Simulation summary

formula & symmetry & case & method & remark & result \\
\hline
MnCo7 & Fm-3m & neutral C interstitial, 32-atom cell & r2SCAN+rVV10 & - & N(E) within ~0.4 eV of E$_F$ 0.724 states/eV per atom; spin polarisation near the Fermi level -55.43 %; maximum site-projected spin moment 3.315 μ_B \\
HfZr2Ti3N6 & P2/m & neutral Ti vacancy (site 1 of 2), 24-atom cell & r²SCAN & - & N(E) within ~0.4 eV of E$_F$ 0.340 states/eV per atom \\
CaMg8Cu4 & C2/m & neutral Mg vacancy (12-fold site), 26-atom cell & TM & - & N(E) within ~0.4 eV of E$_F$ 0.433 states/eV per atom \\
cubic perovskite strontium ferrate(IV) & Pm$\bar{3}$m & substitutional Ga on the Fe site (GaFe), 1/7 substitution & r²SCAN & - & N(E) within ~0.4 eV of E$_F$ 0.115 states/eV per atom; spin polarisation near the Fermi level 38.77 %; total magnetization of the cell 23 μ_B; maximum site-projected spin moment 3.188 μ_B \\
GeNbPt & P$\bar{6}$m2 & - & GGA-PBEsol & - & N(E) within ~0.4 eV of E$_F$ 0.676 states/eV per atom \\
Ga$_2$NiRhSr & I$\bar{4}$m2 & substitutional Co on the Rh site (CoRh), 1/5 substitution & SOGGA & - & N(E) within ~0.4 eV of E$_F$ 0.512 states/eV per atom \\
Mg$_2$ScZn & F$\bar{4}$3m & neutral vacancy on the Sc sublattice (VSc), supercell size: 32 atoms & LDA & - & N(E) within ~0.4 eV of E$_F$ 0.442 states/eV per atom \\
YRu2GeP & I4mm & neutral Ru vacancy, 25-atom cell & rev-vdW-DF2 & - & N(E) within ~0.4 eV of E$_F$ 0.454 states/eV per atom \\
MoNb$_3$S$_7$Se & R3m & neutral vacancy on the S sublattice (VS) (site 4 of 7), supercell size: 36 atoms & r2SCAN+rVV10 & - & N(E) within ~0.4 eV of E$_F$ 0.493 states/eV per atom \\
Ba$_6$NNa$_{16}$ & Im$\bar{3}$m & - & HSE & - & N(E) within ~0.4 eV of E$_F$ 0.664 states/eV per atom \\
CuGa$_2$PtY & P4/nmm & substitutional Au on the Pt site (AuPt), 1/6 substitution & HSE & - & N(E) within ~0.4 eV of E$_F$ 0.395 states/eV per atom \\
La$_3$Ni$_8$Sc & Cm & neutral vacancy on the La sublattice (VLa) (next to 4 La and 12 Ni), supercell size: 36 atoms & HSE & - & N(E) within ~0.4 eV of E$_F$ 0.440 states/eV per atom \\
MgRu$_2$Sc$_3$ & P4/mmm & substitutional Ir on the Ru site (IrRu), 1/8 substitution & r2SCAN+rVV10 & - & N(E) within ~0.4 eV of E$_F$ 0.491 states/eV per atom \\
Al$_2$MoNb & P4mm & - & GGA-PBEsol & - & N(E) within ~0.4 eV of E$_F$ 0.694 states/eV per atom; G$_{Hill}$ 67.78 GPa; Young's modulus E in the Hill approximation 177.6 GPa; excess enthalpy over a mechanical mixture of P4/nmm MoAl and P4/nmm NbAl 0.868 meV atom⁻¹; Poisson's ratio from the Hill-averaged bulk and shear moduli 0.310; longitudinal wave speed c$_L$ in a polycrystal 6.247 km/s \\
ScZn$_2$ & P6$_3$/mmc & neutral Sc on the Zn site (ScZn) (12-fold site), supercell size: 36 atoms & r²SCAN & - & N(E) within ~0.4 eV of E$_F$ 0.754 states/eV per atom \\
epsilon-iron carbide & - & neutral B at an interstitial site ($\mathrm{B_{i}}$), supercell size: 24 atoms & HSE & - & N(E) within ~0.4 eV of E$_F$ 0.294 states/eV per atom; spin polarisation near the Fermi level -61.75 %; total magnetization of the cell 44.72 μ_B; maximum site-projected spin moment 2.822 μ_B \\
AuPtTi$_6$ & Pm$\bar{3}$ & neutral vacancy on the Ti sublattice (VTi), supercell size: 32 atoms & AM05 & - & N(E) within ~0.4 eV of E$_F$ 1.245 states/eV per atom \\
ScHf2Ir9 & P4/mmm & - & LDA & - & N(E) within ~0.4 eV of E$_F$ 0.861 states/eV per atom \\
A15 Mo$_3$Sn & - & - & vdW-DF3-opt1 & - & N(E) within ~0.4 eV of E$_F$ 0.584 states/eV per atom \\
Ru$_7$Si$_8$Zn & Cmmm & dopant pair: middle & r2SCAN+D3(BJ) & - & N(E) within ~0.4 eV of E$_F$ 0.219 states/eV per atom; pair binding energy (negative = bound) -0.133 eV \\
Fe$_6$Ga$_6$Mn & Immm & neutral vacancy on the Ga sublattice (VGa) (10-fold site), supercell size: 26 atoms & HSE & - & N(E) within ~0.4 eV of E$_F$ 0.337 states/eV per atom; spin polarisation near the Fermi level -28.91 %; total magnetization of the cell 37.67 μ_B; maximum site-projected spin moment 4.231 μ_B \\
AlCaF$_6$ & Fm$\bar{3}$m & neutral Ca on the Al site (CaAl), supercell size: 32 atoms & r²SCAN & - & N(E) within ~0.4 eV of E$_F$ 1.215 states/eV per atom \\
FK$_2$N$_2$ & P$\bar{1}$ & - & r²SCAN & - & N(E) within ~0.4 eV of E$_F$ 0.379 states/eV per atom \\
IrCo5 & P-62m & Zn substituting for Co (next to 9 Co and 3 Ir), 1 in 30 & r2SCAN+rVV10 & - & N(E) within ~0.4 eV of E$_F$ 0.807 states/eV per atom; spin polarisation near the Fermi level -61.89 %; maximum site-projected spin moment 1.932 μ_B \\
Ag$_4$AuBiSbSn & I2$_1$2$_1$2$_1$ & - & LDA & - & N(E) within ~0.4 eV of E$_F$ 0.363 states/eV per atom \\
ZrInSb2 & Amm2 & neutral In-on-Zr antisite, 24-atom cell & r²SCAN & - & N(E) within ~0.4 eV of E$_F$ 0.422 states/eV per atom \\
ZrTi4Fe5 & P4/mmm & neutral Ti-on-Zr antisite, 40-atom cell & BEEF-vdW & doubtful & N(E) within ~0.4 eV of E$_F$ 0.579 states/eV per atom \\
VGa3 & I4/mmm & Hg substituting for Ga (site 2 of 2), 1 in 27 & LDA & - & N(E) within ~0.4 eV of E$_F$ 0.368 states/eV per atom \\
Pd$_4$RhZn$_5$ & P4/mmm & - & HSE & - & N(E) within ~0.4 eV of E$_F$ 0.202 states/eV per atom \\
AgRuSc$_4$ & P4/mmm & neutral Ag on the Sc site (AgSc) (next to 4 Ag and 9 Sc), supercell size: 24 atoms & GGA-PBEsol & - & N(E) within ~0.4 eV of E$_F$ 1.053 states/eV per atom \\
Ti5Ge3O & P63/mcm & - & MGGAC & - & N(E) within ~0.4 eV of E$_F$ 0.527 states/eV per atom \\
CrMn$_3$Mo$_2$ & R$\bar{3}$m & - & LDA & - & N(E) within ~0.4 eV of E$_F$ 1.366 states/eV per atom \\